Simulation summary

[PBE] K2TaBiO6 (Fm-3m), H atom occupying an O lattice site, site fraction 1/18 (remark: doubtful): substitution energy = 2.0 eV